{"formula": "non-crystalline In-Ga oxide of metal composition In:Ga = 2:1", "case": "In atom (bonded to 6 O; 3.70 Å from the defect) at an O vacancy with one H 4.4 Å away (charge +1; as H on metal; the missing O was bonded to 1 In and 2 Ga; the metals nearest to the vacant site are Ga at 2.1 Å, Ga at 2.5 Å, In at 2.7 Å, In at 3.1 Å and Ga at 3.2 Å)", "xc": "DFT-r2SCAN", "remark": "not checked against measurements; a learned potential made the glass; without the cell's charged background, about 0.2 eV higher per unit of positive charge; with the core hole its sign may differ", "ΔEB(In 1s, initial state) with respect to the pristine-film In average [eV]": -0.07, "initial-state contribution to the In 1s binding energy shift, referenced to the same atom with no defect present [eV]": 0.03}
{"formula": "non-crystalline In-Zn oxide of metal composition In:Zn = 2:1", "case": "In atom (bonded to 6 O; 2.61 Å from the defect) at interstitial H (charge +1; as a hydroxyl; nearest metals Zn at 2.4 Å, Zn at 2.5 Å, In at 2.6 Å, Zn at 2.6 Å and Zn at 3.0 Å)", "xc": "DFT-r2SCAN", "remark": "not checked against measurements; a learned potential made the glass; without the cell's charged background, about 0.2 eV higher per unit of positive charge; with the core hole its sign may differ", "ΔEB(In 1s, initial state) with respect to the pristine-film In average [eV]": -0.18, "initial-state contribution to the In 1s binding energy shift, referenced to the same atom with no defect present [eV]": -0.15}
{"formula": "amorphous oxide with a metal composition of In:Ga:Zn = 2:3:1", "case": "In atom (bonded to 5 O; 3.22 Å from the defect) at an O vacancy (charge 0; the missing O was bonded to 1 In and 2 Ga; nearest metals Ga at 1.7 Å, Ga at 1.8 Å, In at 2.6 Å, In at 3.2 Å and Zn at 3.5 Å)", "xc": "DFT-r2SCAN", "remark": "not checked against measurements; a learned potential made the glass; with the core hole its sign may differ", "ΔEB(In 1s, initial state) with respect to the pristine-film In average [eV]": 0.30, "initial-state contribution to the In 1s binding energy shift, referenced to the same atom with no defect present [eV]": -0.01}
{"formula": "amorphous InGaZnO4 cooled from the melt at 3 K/ps", "case": "In atom (neighbours O at 2.02, 2.02, 2.07 and 2.16 Å; nearest metal Ga at 2.99 Å; 2.36 Å from the defect) at an O vacancy (charge +2; the missing O was bonded to 2 In, 1 Ga and 1 Zn; nearest metals Zn at 2.3 Å, Ga at 2.3 Å, In at 2.4 Å, In at 2.4 Å and Zn at 3.7 Å)", "xc": "DFT-r2SCAN", "remark": "not checked against measurements; a learned potential made the glass; without the cell's charged background, about 0.2 eV higher per unit of positive charge; with the core hole its sign may differ", "ΔEB(In 1s, initial state) with respect to the pristine-film In average [eV]": 0.28, "initial-state contribution to the In 1s binding energy shift, referenced to the same atom with no defect present [eV]": 0.80}
{"formula": "amorphous oxide with a metal composition of In:Ga:Zn = 2:1:3", "case": "In atom (bonded to 6 O; to 5 O without the defect; 3.19 Å from the defect) at interstitial H (charge +1; as a hydroxyl; nearest metals Zn at 2.4 Å, Zn at 2.5 Å, Zn at 2.6 Å, Ga at 2.9 Å and Zn at 3.2 Å)", "xc": "DFT-r2SCAN", "remark": "not checked against measurements; a learned potential made the glass; includes a lasting rearrangement of the glass; without the cell's charged background, about 0.2 eV higher per unit of positive charge; with the core hole its sign may differ", "ΔEB(In 1s, initial state) with respect to the pristine-film In average [eV]": -0.23, "initial-state contribution to the In 1s binding energy shift, referenced to the same atom with no defect present [eV]": -0.13}
{"formula": "amorphous In-Ga-Zn oxide (In:Ga:Zn = 10:1:1)", "case": "In atom (with a share of the trapped electrons; neighbours O at 2.12, 2.12 and 2.14 Å; nearest metal Ga at 2.69 Å; 2.64 Å from the defect) at interstitial H (charge -1; as a hydroxyl; nearest metals In at 2.6 Å, In at 2.6 Å, In at 2.8 Å, In at 2.9 Å and Zn at 2.9 Å)", "xc": "DFT-r2SCAN", "remark": "not checked against measurements; a learned potential made the glass; metals trap two of the electrons, and in HSE06 such forms are almost never as stable as charge +1; includes a lasting rearrangement of the glass; without the cell's charged background, about 0.2 eV higher per unit of positive charge; with the core hole its sign may differ", "ΔEB(In 1s, initial state) with respect to the pristine-film In average [eV]": 0.27, "initial-state contribution to the In 1s binding energy shift, referenced to the same atom with no defect present [eV]": 0.18}
{"formula": "amorphous oxide with a metal composition of In:Ga:Zn = 2:1:2", "case": "In atom (bonded to 4 O; 3.48 Å from the defect) at interstitial H (charge -1; as H on metal; nearest metals Zn at 1.6 Å, Ga at 2.9 Å, In at 3.0 Å, Zn at 3.0 Å and In at 3.5 Å)", "xc": "DFT-r2SCAN", "remark": "not checked against measurements; a learned potential made the glass; usually not the lowest form at this charge; without the cell's charged background, about 0.2 eV higher per unit of positive charge; with the core hole its sign may differ", "ΔEB(In 1s, initial state) with respect to the pristine-film In average [eV]": -0.28, "initial-state contribution to the In 1s binding energy shift, referenced to the same atom with no defect present [eV]": 0.05}
{"formula": "amorphous In-Ga-Zn oxide (In:Ga:Zn = 1:1:2)", "case": "In atom (bonded to 5 O; 3.91 Å from the defect) at interstitial H (charge -1; as H on metal; nearest metals Zn at 1.8 Å, Zn at 1.8 Å, Zn at 2.5 Å, Zn at 2.7 Å and In at 3.0 Å)", "xc": "DFT-r2SCAN", "remark": "not checked against measurements; a learned potential made the glass; usually not the lowest form at this charge; without the cell's charged background, about 0.2 eV higher per unit of positive charge; with the core hole its sign may differ", "ΔEB(In 1s, initial state) with respect to the pristine-film In average [eV]": -0.06, "initial-state contribution to the In 1s binding energy shift, referenced to the same atom with no defect present [eV]": 0.03}
{"formula": "amorphous In-Ga-Zn oxide (In:Ga:Zn = 3:1:1)", "case": "In atom (bonded to 5 O; 4.00 Å from the defect) at an O vacancy (charge 0; the missing O was bonded to 2 In and 2 Zn; nearest metals Zn at 1.5 Å, In at 1.9 Å, In at 2.3 Å, Zn at 2.3 Å and Zn at 3.5 Å)", "xc": "DFT-r2SCAN", "remark": "not checked against measurements; a learned potential made the glass; it may ionize in a larger cell; with the core hole its sign may differ", "ΔEB(In 1s, initial state) with respect to the pristine-film In average [eV]": 0.25, "initial-state contribution to the In 1s binding energy shift, referenced to the same atom with no defect present [eV]": -0.06}
{"formula": "non-crystalline In2O3", "case": "In atom (bonded to 4 O; 3.76 Å from the defect) at an O vacancy (charge +2; the missing O was bonded to 3 In; nearest metals In at 2.1 Å, In at 2.2 Å, In at 2.5 Å, In at 3.4 Å and In at 3.8 Å)", "xc": "DFT-r2SCAN", "remark": "not checked against measurements; a learned potential made the glass; without the cell's charged background, about 0.2 eV higher per unit of positive charge; with the core hole its sign may differ", "ΔEB(In 1s, initial state) with respect to the pristine-film In average [eV]": -0.03, "initial-state contribution to the In 1s binding energy shift, referenced to the same atom with no defect present [eV]": 0.15}
{"formula": "non-crystalline In-Zn oxide of metal composition In:Zn = 5:1", "case": "In atom (bonded to 6 O; 3.82 Å from the defect) at an O vacancy holding one H (charge +1; as H on metal; the missing O was bonded to 3 In; nearest metals In at 2.1 Å, In at 2.3 Å, In at 2.4 Å, Zn at 3.1 Å and In at 3.8 Å)", "xc": "DFT-r2SCAN", "remark": "not checked against measurements; a learned potential made the glass; without the cell's charged background, about 0.2 eV higher per unit of positive charge; with the core hole its sign may differ", "ΔEB(In 1s, initial state) with respect to the pristine-film In average [eV]": -0.16, "initial-state contribution to the In 1s binding energy shift, referenced to the same atom with no defect present [eV]": 0.06}
{"formula": "amorphous In-Ga-Zn oxide (In:Ga:Zn = 3:2:1)", "case": "In atom (bonded to 5 O; to 4 O without the defect; 3.40 Å from the defect) at an O vacancy holding one H (charge +1; as H on metal; the missing O was bonded to 2 In, 1 Ga and 1 Zn; nearest metals Ga at 1.8 Å, Zn at 2.1 Å, In at 2.2 Å, In at 2.5 Å and In at 3.4 Å)", "xc": "DFT-r2SCAN", "remark": "not checked against measurements; a learned potential made the glass; without the cell's charged background, about 0.2 eV higher per unit of positive charge; with the core hole its sign may differ", "ΔEB(In 1s, initial state) with respect to the pristine-film In average [eV]": 0.47, "initial-state contribution to the In 1s binding energy shift, referenced to the same atom with no defect present [eV]": 0.23}